Computed values

Formula	Symmetry	System	Functional	Theoretical smallest valence-to-conduction band gap at the same k-point [eV]
KCoSe$_2$	R3m, rhombohedral	-	HSE06	2.123
MgZnSeS	P1, triclinic	constrained to the MgCdSeS lattice	HISS	2.885
ordered Mg$_{0.75}$Cd$_{0.25}$O	P$\bar{6}$m2, hexagonal	constrained to the Mg$_3$ZnO$_4$ lattice	r2SCAN	2.226
Ca$_2$CdSe$_3$	Immm, orthorhombic	-	r2SCAN+D3(BJ)-ATM	0.739
BeZnSeTe	R3m, rhombohedral	uniaxial [1$\bar{1}$00] strain of +3%	HSE06	2.226
AgAlSe2O8	C2/m	-	PBEsol	1.612
NaBaSF	P4/nmm	+2.4% uniaxial strain along [001]	PBEsol	3.197
ordered Hg$_{0.5}$Zn$_{0.5}$Se	P6$_3$mc, hexagonal	-	HISS	1.086